- Si(111) terminated with one F per outermost Si atom, etch step (*Si)SiF3 + H(g) → *Si• + SiHF3(g) (H• breaking the last Si-Si back bond; once the site has reacted with 2 F2), 1.15 nm² supercell: r²SCAN+rVV10 (remark: not checked against measurements; an adsorbed atom starts beneath the surface) adsorption energy before reaction (negative if bound) -0.04 eV, reaction energy (from the separated reactants to the separated products) -2.03 eV, reaction energy (from the separated reactants to the adsorbed products, before desorption) -2.40 eV, desorption energy of the gaseous product 0.37 eV